{"formula": "monoclinic ordered CaHf0.5Zr0.5O3", "sg": "#14", "case": "evaluated at temperature T = 600 K", "xc": "r²SCAN", "a-axis lattice thermal conductivity of a single 100 nm grain [W/mK]": 2.2, "intragrain lattice thermal conductivity along b for a grain size of 100 nm [W/mK]": 2.0, "lattice thermal conductivity along the c axis within a single 100 nm grain [W/mK]": 2.3}
{"formula": "Mn2RhSe4", "sg": "Cm", "case": "at 600 K", "xc": "r²SCAN", "remark": "metallic, and in good metals electrons carry most of the heat; the lattice part leaves out scattering by electrons, so may be too high", "a-axis lattice thermal conductivity of a single 100 nm grain [W/mK]": 0.71, "intragrain lattice thermal conductivity along b for a grain size of 100 nm [W/mK]": 1.2, "lattice thermal conductivity along the c axis within a single 100 nm grain [W/mK]": 0.78}
{"formula": "monoclinic lithium niobium oxide LiNb3O8", "sg": "#15", "case": "evaluated at temperature T = 300 K", "xc": "r²SCAN", "a-axis lattice thermal conductivity of a single 100 nm grain [W/mK]": 2.1, "intragrain lattice thermal conductivity along b for a grain size of 100 nm [W/mK]": 1.8, "lattice thermal conductivity along the c axis within a single 100 nm grain [W/mK]": 2.6}
{"formula": "hexagonal gadolinium manganese aluminum sulfide Gd3MnAlS7", "sg": "#173", "case": "evaluated at temperature T = 300 K", "xc": "r²SCAN", "a-axis lattice thermal conductivity of a single 100 nm grain [W/mK]": 1.0, "intragrain lattice thermal conductivity along b for a grain size of 100 nm [W/mK]": 1.0, "lattice thermal conductivity along the c axis within a single 100 nm grain [W/mK]": 1.6}
{"formula": "orthorhombic Cu2 Se1 Si1 Te2", "sg": "#36", "case": "evaluated at temperature T = 300 K", "xc": "r²SCAN", "a-axis lattice thermal conductivity of a single 100 nm grain [W/mK]": 2.4, "intragrain lattice thermal conductivity along b for a grain size of 100 nm [W/mK]": 2.4, "lattice thermal conductivity along the c axis within a single 100 nm grain [W/mK]": 2.5}
{"formula": "orthorhombic As1 Fe1 P1", "sg": "#31", "case": "evaluated at temperature T = 300 K", "xc": "r²SCAN", "a-axis lattice thermal conductivity of a single 100 nm grain [W/mK]": 29, "intragrain lattice thermal conductivity along b for a grain size of 100 nm [W/mK]": 16, "lattice thermal conductivity along the c axis within a single 100 nm grain [W/mK]": 20}
{"formula": "monoclinic Li1 O4 Si1 Y1", "sg": "#14", "case": "evaluated at temperature T = 300 K", "xc": "r²SCAN", "a-axis lattice thermal conductivity of a single 100 nm grain [W/mK]": 5.5, "intragrain lattice thermal conductivity along b for a grain size of 100 nm [W/mK]": 4.4, "lattice thermal conductivity along the c axis within a single 100 nm grain [W/mK]": 4.0}
{"formula": "monoclinic ordered Hg0.5Zn0.5Te", "sg": "#8", "case": "evaluated at temperature T = 300 K", "xc": "r2SCAN+rVV10", "a-axis lattice thermal conductivity of a single 100 nm grain [W/mK]": 0.54, "intragrain lattice thermal conductivity along b for a grain size of 100 nm [W/mK]": 0.99, "lattice thermal conductivity along the c axis within a single 100 nm grain [W/mK]": 0.63}
{"formula": "monoclinic strontium manganese hafnium oxide Sr2MnHfO6", "sg": "#12", "case": "evaluated at temperature T = 600 K", "xc": "r2SCAN+U", "a-axis lattice thermal conductivity of a single 100 nm grain [W/mK]": 2.3, "intragrain lattice thermal conductivity along b for a grain size of 100 nm [W/mK]": 2.3, "lattice thermal conductivity along the c axis within a single 100 nm grain [W/mK]": 2.5}
{"formula": "tetragonal As1 Cr1 Mn1 O6", "sg": "#102", "case": "evaluated at temperature T = 300 K", "xc": "r2SCAN+U", "a-axis lattice thermal conductivity of a single 100 nm grain [W/mK]": 19, "intragrain lattice thermal conductivity along b for a grain size of 100 nm [W/mK]": 19, "lattice thermal conductivity along the c axis within a single 100 nm grain [W/mK]": 22}
{"formula": "Gd2GeO5", "sg": "C2/c", "case": "at 600 K", "xc": "r²SCAN", "a-axis lattice thermal conductivity of a single 100 nm grain [W/mK]": 1.4, "intragrain lattice thermal conductivity along b for a grain size of 100 nm [W/mK]": 1.4, "lattice thermal conductivity along the c axis within a single 100 nm grain [W/mK]": 1.4}
{"formula": "trigonal iron indium fluoride FeInF6", "sg": "#163", "case": "evaluated at temperature T = 300 K", "xc": "r2SCAN+U", "a-axis lattice thermal conductivity of a single 100 nm grain [W/mK]": 2.7, "intragrain lattice thermal conductivity along b for a grain size of 100 nm [W/mK]": 2.7, "lattice thermal conductivity along the c axis within a single 100 nm grain [W/mK]": 5.1}
{"formula": "trigonal Al1 P1 Si1", "sg": "#156", "case": "evaluated at temperature T = 600 K", "xc": "r²SCAN", "a-axis lattice thermal conductivity of a single 100 nm grain [W/mK]": 21, "intragrain lattice thermal conductivity along b for a grain size of 100 nm [W/mK]": 21, "lattice thermal conductivity along the c axis within a single 100 nm grain [W/mK]": 16}
{"formula": "monoclinic B4 Ba5 F2 O12 Zn2", "sg": "#15", "case": "evaluated at temperature T = 300 K", "xc": "r²SCAN", "a-axis lattice thermal conductivity of a single 100 nm grain [W/mK]": 1.1, "intragrain lattice thermal conductivity along b for a grain size of 100 nm [W/mK]": 0.86, "lattice thermal conductivity along the c axis within a single 100 nm grain [W/mK]": 0.90}
{"formula": "tetragonal ordered CdSn0.5Si0.5As2", "sg": "#121", "case": "evaluated at temperature T = 300 K", "xc": "r2SCAN+rVV10", "a-axis lattice thermal conductivity of a single 100 nm grain [W/mK]": 3.5, "intragrain lattice thermal conductivity along b for a grain size of 100 nm [W/mK]": 3.5, "lattice thermal conductivity along the c axis within a single 100 nm grain [W/mK]": 1.9}
{"formula": "SbO2F", "sg": "Cc", "case": "at 600 K", "xc": "r²SCAN", "a-axis lattice thermal conductivity of a single 100 nm grain [W/mK]": 5.1, "intragrain lattice thermal conductivity along b for a grain size of 100 nm [W/mK]": 3.7, "lattice thermal conductivity along the c axis within a single 100 nm grain [W/mK]": 4.3}
{"formula": "monoclinic lutetium bismuth oxide LuBiO4", "sg": "#15", "case": "evaluated at temperature T = 300 K", "xc": "r²SCAN", "a-axis lattice thermal conductivity of a single 100 nm grain [W/mK]": 3.5, "intragrain lattice thermal conductivity along b for a grain size of 100 nm [W/mK]": 2.1, "lattice thermal conductivity along the c axis within a single 100 nm grain [W/mK]": 3.3}
{"formula": "rhombohedral magnesium chromium fluoride MgCrF6", "sg": "#148", "case": "evaluated at temperature T = 300 K", "xc": "r2SCAN+U", "a-axis lattice thermal conductivity of a single 100 nm grain [W/mK]": 4.8, "intragrain lattice thermal conductivity along b for a grain size of 100 nm [W/mK]": 4.8, "lattice thermal conductivity along the c axis within a single 100 nm grain [W/mK]": 6.2}
{"formula": "monoclinic Ag3 As2 O8", "sg": "#14", "case": "evaluated at temperature T = 300 K", "xc": "r²SCAN", "a-axis lattice thermal conductivity of a single 100 nm grain [W/mK]": 1.3, "intragrain lattice thermal conductivity along b for a grain size of 100 nm [W/mK]": 1.2, "lattice thermal conductivity along the c axis within a single 100 nm grain [W/mK]": 1.5}
{"formula": "trigonal calcium magnesium copper phosphide Ca3Mg2Cu2P4", "sg": "#164", "case": "evaluated at temperature T = 300 K", "xc": "r²SCAN", "a-axis lattice thermal conductivity of a single 100 nm grain [W/mK]": 4.8, "intragrain lattice thermal conductivity along b for a grain size of 100 nm [W/mK]": 4.8, "lattice thermal conductivity along the c axis within a single 100 nm grain [W/mK]": 2.2}
{"formula": "monoclinic strontium nickel plutonium oxide SrNiPuO6", "sg": "#15", "case": "evaluated at temperature T = 600 K", "xc": "r2SCAN+U", "a-axis lattice thermal conductivity of a single 100 nm grain [W/mK]": 2.3, "intragrain lattice thermal conductivity along b for a grain size of 100 nm [W/mK]": 2.3, "lattice thermal conductivity along the c axis within a single 100 nm grain [W/mK]": 1.4}
{"formula": "orthorhombic yttrium molybdenum oxide Y5Mo2O12", "sg": "#31", "case": "evaluated at temperature T = 600 K", "xc": "r2SCAN+U", "a-axis lattice thermal conductivity of a single 100 nm grain [W/mK]": 2.2, "intragrain lattice thermal conductivity along b for a grain size of 100 nm [W/mK]": 1.8, "lattice thermal conductivity along the c axis within a single 100 nm grain [W/mK]": 2.0}
{"formula": "NaAl(CO3)(OH)2", "sg": "Imma", "case": "at 300 K", "xc": "r²SCAN", "a-axis lattice thermal conductivity of a single 100 nm grain [W/mK]": 5.9, "intragrain lattice thermal conductivity along b for a grain size of 100 nm [W/mK]": 1.9, "lattice thermal conductivity along the c axis within a single 100 nm grain [W/mK]": 1.6}
{"formula": "tetragonal silver copper indium telluride AgCuIn2Te4", "sg": "#121", "case": "evaluated at temperature T = 300 K", "xc": "r2SCAN+rVV10", "a-axis lattice thermal conductivity of a single 100 nm grain [W/mK]": 1.7, "intragrain lattice thermal conductivity along b for a grain size of 100 nm [W/mK]": 1.7, "lattice thermal conductivity along the c axis within a single 100 nm grain [W/mK]": 1.3}